We ran HISS on a (110) slab of Cs2RuCl6 (cesium hexachlororuthenate(IV)) in Fm-3m, no. 225 (7.2 Å thin film) and found that its IP is 7.76 eV.
When a nanosheet of triclinic Te<sub>2</sub>O<sub>3</sub>F<sub>2</sub> in P-1, No. 2 (1-layer slab) is calculated with HSE06+D3, the IP is 8.17 eV.
We ran DFT-r2SCAN on the (10-10) facet of trigonal MgCd<sub>2</sub>Zn<sub>3</sub>S<sub>6</sub> in P31m, No. 157 (17.6-Å-thick slab) and found that its IP is 6.37 eV.
We ran DFT-r2SCAN on the (11-20) facet of trigonal AcScTeO<sub>6</sub> in P312, No. 149 (8.0-Å-thick slab) and found that its IP is 6.82 eV.
When the (110) facet of orthorhombic AgHS in Ama2, No. 40 (4.3-Å-thick slab) is calculated with DFT (LDA), the IP is 5.33 eV.
When a nanosheet of orthorhombic VOF<sub>2</sub> in Imm2, No. 44 (2L) is calculated with HSE06+D3, the IP is 9.03 eV.
We ran DFT-HSE06 on a (111) slab of Rb2PdI6 (rubidium hexaiodopalladate) in Fm-3m, no. 225 (19.1 Å thin film) and found that its IP is 6.06 eV.
When Br<sub>F</sub> (site 1 of 3) in a sheet of In<sub>3</sub>SeF<sub>7</sub> (sublattice concentration 1/21) is calculated with HISS (remark: doubtful), the IP is 8.77 eV.